Calculated properties

Compound; Space group; System; Method; Remark; Result
AlRu; Pm-3m; Be dissolved, Δμi ≤ 0 and vacancy E_f ≥ 0 as the only bounds on the rich limits, no limits from other compounds; RPBE on r2SCAN geometries; "the same calculation in r2SCAN missed its lab check; this route is in doubt"; "equilibrium activation energy for diffusion by the Ru vacancy mechanism, relative to its most stable site (Ru-rich limit) 4.33 eV; equilibrium activation energy for diffusion by the Al vacancy mechanism, relative to its most stable site (Ru-rich limit) 5.02 eV; equilibrium activation energy for diffusion by the Ru vacancy mechanism, relative to its most stable site (Al-rich limit) 2.28 eV; equilibrium activation energy for diffusion by the Al vacancy mechanism, relative to its most stable site (Al-rich limit) 8.05 eV"
reaction Hf(CH3O)(MeCp)2(NH)* → Hf(CH3OH)(MeCp)2N* on Hf/N-terminated HfN(100); -; -; rev-vdW-DF2; this method puts whole depositions too far uphill; ΔEr (each adsorbed species calculated separately) 1.83 eV
monoclinic HfO2; P2_1/c; Mg–Ti complex (Mg(Hf)–Ti(Hf)), lowest-energy configuration for each charge state; DD-r2SCAN; not checked against measurements; "relaxation volume in charge state -2 with the Fermi level at the valence band maximum -1.3 Å^3; relaxation volume at charge -2, Fermi level at the bottom of the conduction band -3.8 Å^3; gradient of formation energy against tensile biaxial strain, (001) plane, charge -2, p-type limit (EF at VBM) 66 meV/%; dE_f/dε (uniaxial stress ∥ [100], tensile ε > 0, q = -2, EF = E_VBM) -70 meV/%"
gaseous GaMe2(dmae); -; name: (2-dimethylaminoethoxo)dimethylgallium; G0W0@ωB97X-D3(BJ)//ωB97X-D3(BJ); not checked against measurements; "binding energy of occupied level 20 counted down from the HOMO, degenerate levels counted once 24.6 eV; binding energy of occupied level 21 counted down from the HOMO, degenerate levels counted once 24.6 eV; binding energy of occupied level 22 counted down from the HOMO, degenerate levels counted once 29.1 eV; binding energy of occupied level 23 counted down from the HOMO, degenerate levels counted once 30.0 eV"
GaN; -; Os replacing Ga (Os(Ga)), charge +3, spin 1, about C3v symmetry, nucleus: Os with 4 N at 1.86 to 1.88 Å, part of the defect and with the most spin; DD-PBE0 on HSE06 geometries; "transition-metal guests' couplings missed their lab check; much of the isotropic part may be the PAW potential's error; the PAW potential made test molecules' isotropic parts too large; the orbital term is left out, and may be large; the isotropic part lacks core polarization"; ¹⁸⁹Os isotropic hyperfine coupling constant -227 MHz
GaAs; -; Sn–vacancy complex (Sn(Ga)–Va(As)), μ_tot(q = +1) = 1 μB, μ_tot(q = 0) = 0 μB, q = +1 in a metastable atomic configuration; HSE06 hybrid DFT; "one charge is never the lowest (negative U); such values missed their lab check"; "energy released on relaxing charge state +1 from the equilibrium geometry of charge state 0 to its own 0.36 eV; SHR in charge state +1, from the geometry of charge state 0 45; ħΩ (charge +1, +1/0 configuration coordinate) 8 meV; energy released on relaxing charge state 0 from the equilibrium geometry of charge state +1 to its own 0.55 eV; SHR in charge state 0, from the geometry of charge state +1 38; ħΩ (charge 0, +1/0 configuration coordinate) 14 meV"
hydroxylated rutile-SnO2(110) carrying 4.7 terminal OH nm⁻² and 4.7 bridging OH nm⁻²; -; "reaction O-H* + Sn(dmamp)2 → O-Sn(dmamp)* + Hdmamp (first ligand exchange; dmamp = 1-dimethylamino-2-methyl-2-propoxo), 1.29 nm² supercell"; r2SCAN+rVV10; "not checked against measurements; sensitive to the slab's thickness"; "binding energy before reaction (negative if bound) -1.31 eV; reaction energy from separated reactants to separated products -0.81 eV; best-site reaction energy including product desorption, from separated reactants to separated products (best of the sites found) -1.00 eV; reaction energy to the adsorbed product state, referenced to the separated reactants, before desorption -0.85 eV; product desorption energy 0.03 eV"
reaction Ta(HN(CH3)2)(N(CH3)2)3N* → Ta(N(CH3)2)3N* + HN(CH3)2* on N-terminated ε-TaN(10-11); -; -; harmonic transition-state theory on RPBE//rev-vdW-DF2; -; "log10 of the forward rate coefficient in s⁻¹ at 200 °C 13.0; log10 of the forward rate coefficient in s⁻¹ at 300 °C 13.1; log10 of the forward rate coefficient in s⁻¹ at 400 °C 13.1; log10 of the reverse rate constant in s⁻¹ at 300 °C, per site at unit coverages -10.3"
dissociative electron attachment to gas-phase W(CO)4(py) yielding W(CO)4⁻ and pyridine; -; py: pyridine; r2SCAN-D4//ωB97X-D3(BJ); not checked against measurements; thermodynamic threshold (T = 0 K) -0.34 eV
Si-terminated tetragonal WSi2(112) with 14.5 O per nm² preadsorbed plus a further adsorbed O atom; -; supercell area of 1.24 nm²; rev-vdW-DF2; "the surface itself rearranges; the layer rearranges into a higher form than its reference, and a lower one may exist; the layer has a lower arrangement that the search missed; may include a further rebuilding of the surface"; "adsorbate net charge from Bader charge analysis -1.61 e; adsorption-induced work function change 0.00 eV; highest-frequency harmonic mode of the adsorbate 884 cm-1"
Ga/V-codoped ZrO2 in the antipolar Pbca phase, 3.12 cation% Ga and 3.12 cation% V; -; fully relaxed Zr30GaVO64 supercell, one special quasi-random structure; GGA-PBEsol; not checked against measurements; energy difference from the polar Pca2_1 phase, E − E(Pca2_1) 0.2 meV per formula unit
non-crystalline In–Ga–Zn oxide with [In]:[Ga]:[Zn] = 3:1:2; -; H on metal at an O vacancy holding one H (charge +1); LAK on r2SCAN geometries; "such values missed their lab check, which had only other elements; a learned potential made the glass; some sites aren't minima in HSE06; some sites include a lasting rearrangement of the glass"; mean absolute value of C_Q(H-2) over the 3 sites bonded to 1 In plus 1 Ga 0.062 MHz